Computed values

With rev-vdW-DF2, we obtain for Br at the S position (3-fold site) in Sb2STe2 (Cm, monoclinic) (1 out of 6) a substitution energy of -0.3 eV.
With HSE06, we obtain for Mg at the W position in Al5W (P6_322, hexagonal) (1 out of 8) a substitution energy of 2.4 eV.
Calculations on Bi at the Ca position in Cu2CaO3 (Pmmn, orthorhombic) (1 out of 8) with OFR2 (remark: doubtful: it includes the strain energy of another functional's geometry) yield a substitution energy of 4.2 eV.
With r²SCAN+rVV10, we obtain for Bi at the Sn position in SnGa2CdAs4 (I-42m, tetragonal) (1 out of 5) (remark: doubtful: it includes the strain energy of another functional's geometry) a substitution energy of 1.3 eV.
With OFR2, we obtain for I at the Te position (4-fold site) in Sc3Te4 (Pbam, orthorhombic) (1 out of 16) (remark: doubtful: it includes the strain energy of another functional's geometry) a substitution energy of 0.2 eV.
With r2SCAN, we obtain for O at the N position (site 2 of 2) in Cr4Nb4CN3 (Amm2, orthorhombic) (1 out of 6) a substitution energy of -1.6 eV.
Calculations on Sb at the P position in Sr4PSe2 (P2_1/m, monoclinic) (1 out of 4) with PBEsol yield a substitution energy of -0.1 eV.
Calculations on Mg at the Zn position in Ga2ZnO4 (Imma, orthorhombic) (1 out of 4) with r2SCAN yield a substitution energy of -3.0 eV.
Calculations on vanadium at the W position (next to 2 Se and 4 Te) in a sheet of ordered WSe0.5Te1.5 (1 out of 12) with r²SCAN+rVV10+SOC (remark: doubtful: it includes the strain energy of another functional's geometry) yield a substitution energy of -0.7 eV.
With r²SCAN+SOC, we obtain for Cu substituting for Ru (next to 6 Ru and 8 V) in V2Ru3Zn (P4/mmm) (1 in 12) (remark: doubtful: it includes the strain energy of another functional's geometry) a substitution energy of 0.7 eV.
With HSE06, we obtain for Cd at the Pt position in L12 PtFe3 (1 out of 8) (remark: doubtful: the cells may be in different spin or electronic states, so their differences needn't come from the stated change) a substitution energy of 0.7 eV.
Calculations on Al at the Ge position (site 1 of 5) in ordered Sn0.25Ge0.75Se0.875Te0.125 (Cm, monoclinic) (1 out of 12) with HSE06 (remark: doubtful: it includes the strain energy of another functional's geometry) yield a substitution energy of -0.3 eV.
Calculations on Ag at the Mg position in Ga3Y4Mg (P4/mmm, tetragonal) (1 out of 4) with PET-OMAD-S (machine-learned potential) yield a substitution energy of -0.5 eV.
With r2SCAN, we obtain for Pt at the Fe position in Al6Fe (Cmcm, orthorhombic) (1 out of 4) a substitution energy of -1.2 eV.
With PBEsol, we obtain for a substitutional Mo impurity in Pt (1 out of 27) (remark: doubtful) a substitution energy of -1.7 eV.
With HSE06+D3(BJ), we obtain for I at the Te position in ordered Hf0.5Ti0.5Se1.5Te0.5 (P3m1, trigonal) (1 out of 4) (remark: doubtful: it includes the strain energy of another functional's geometry) a substitution energy of -0.5 eV.